Calculated properties

gas-phase reaction Al(CH2tBu)Cl2 → AlCl2 + CH2tBu
functional: PBE0-D3(BJ)
Al-C distance to the leaving ligand in the reactant: 1.941 Å
total Wiberg-Mayer bond order to the leaving ligand: 0.82
relaxed force constant of the bond that breaks: 235 N/m
Bader charge on the leaving ligand in the reactant: -0.68 e
electronic dissociation energy to unrelaxed fragments: 367 kJ/mol

gas-phase reaction AlEt3(CO) → AlEt3 + CO
functional: PBE0-D3(BJ)
Al-C distance to the leaving ligand in the reactant: 2.194 Å
total Wiberg-Mayer bond order to the leaving ligand: 0.49
relaxed force constant of the bond that breaks: 45 N/m
Bader charge on the leaving ligand in the reactant: -0.06 e
electronic dissociation energy to unrelaxed fragments: 52 kJ/mol

gas-phase reaction Al(nPr)Cl2 → AlCl2 + nPr
functional: PBE0-D3(BJ)
Al-C distance to the leaving ligand in the reactant: 1.940 Å
total Wiberg-Mayer bond order to the leaving ligand: 0.82
relaxed force constant of the bond that breaks: 234 N/m
Bader charge on the leaving ligand in the reactant: -0.68 e
electronic dissociation energy to unrelaxed fragments: 362 kJ/mol

the gas-phase reaction AlMe2(nPr) → AlMe2 + nPr
functional: PBE0-D3(BJ)
Al-C distance to the leaving ligand in the reactant: 1.968 Å
total Wiberg-Mayer bond order to the leaving ligand: 0.81
relaxed force constant of the bond that breaks: 215 N/m
Bader charge on the leaving ligand in the reactant: -0.76 e
electronic dissociation energy to unrelaxed fragments: 360 kJ/mol

gas-phase reaction Al(dmp)3 → Al(dmp)2 + dmp, dmp: 3-dimethylaminopropyl
functional: PBE0-D3(BJ)
Al-C distance to the leaving ligand in the reactant: 2.009 Å
Al-N distance to the leaving ligand in the reactant: 4.764 Å
total Wiberg-Mayer bond order to the leaving ligand: 0.75
relaxed force constant of the bond that breaks: 185 N/m
Bader charge on the leaving ligand in the reactant: -0.78 e
electronic dissociation energy to unrelaxed fragments: 390 kJ/mol

gas-phase reaction AlMeCl2(CO) → AlMeCl2 + CO
functional: PBE0-D3(BJ)
Al-C distance to the leaving ligand in the reactant: 2.211 Å
total Wiberg-Mayer bond order to the leaving ligand: 0.44
relaxed force constant of the bond that breaks: 50 N/m
Bader charge on the leaving ligand in the reactant: -0.03 e
electronic dissociation energy to unrelaxed fragments: 58 kJ/mol

gas-phase reaction AlMe2Et → AlMe2 + Et
functional: PBE0-D3(BJ)
Al-C distance to the leaving ligand in the reactant: 1.965 Å
total Wiberg-Mayer bond order to the leaving ligand: 0.81
relaxed force constant of the bond that breaks: 219 N/m
Bader charge on the leaving ligand in the reactant: -0.76 e
electronic dissociation energy to unrelaxed fragments: 357 kJ/mol

gas-phase reaction Al(iBu)Cl2 → AlCl2 + iBu
functional: PBE0-D3(BJ)
Al-C distance to the leaving ligand in the reactant: 1.938 Å
total Wiberg-Mayer bond order to the leaving ligand: 0.82
relaxed force constant of the bond that breaks: 237 N/m
Bader charge on the leaving ligand in the reactant: -0.69 e
electronic dissociation energy to unrelaxed fragments: 365 kJ/mol